{"formula": "TiHfSi2O8", "sg": "No. 71", "xc": "DFT-PBEsol", "formation energy [eV per atom]": -3.0}
{"formula": "CuCo5", "sg": "No. 187", "xc": "MEAM (force field)", "volume [Å³ per atom]": 11}
{"formula": "OsWTa2", "sg": "No. 225", "xc": "DFT-PBE", "volume [Å³ per atom]": 17}
{"formula": "InAgTe2", "sg": "No. 115", "case": "under 0.5 GPa", "xc": "DFT-PBE", "lowest optical phonon at the zone centre (negative if imaginary) [cm⁻¹]": 30.99}